First-principles data

Si dangling bond (three C back bonds) near the interface of SiO₂ with the polar faces of 4H-SiC, 0.8 Å into the 4H-SiC from interface 1, the Si face, (0001), of 4H-SiC against SiO2, total charge 0, reaction: Si• + HF → Si-F + H
functional: LC-ωPBE
remark: one path at one site in one model; the released atom ends up bonded, not free; more than one step, with one saddle converged; not checked against measurements
forward barrier: 1.40 eV
reverse barrier: 3.32 eV